First-principles data

According to r2SCAN+rVV10, WSe4Cl (P-1) has a mean Bader charge (W) of 1.35 e, a mean Bader charge (Se) of -0.20 e and a mean Bader charge (Cl) of -0.55 e.
According to r2SCAN+U, Rb3La2PuO6 (C2/m, no. 12) has a mean Bader charge (Rb) of 0.80 e, a mean Bader charge (La) of 2.04 e, a mean Bader charge (Pu) of 2.02 e and a mean Bader charge (O) of -1.42 e.
At the r2SCAN level, Y3Al3Si (Imm2, no. 44) shows a mean Bader charge (Y) of 1.51 e, a mean Bader charge (Al) of -0.64 e and a mean Bader charge (Si) of -2.61 e.
At the r2SCAN+rVV10 level, tetragonal K2SnCl6 shows a mean Bader charge (K) of 0.89 e, a mean Bader charge (Sn) of 2.13 e and a mean Bader charge (Cl) of -0.65 e.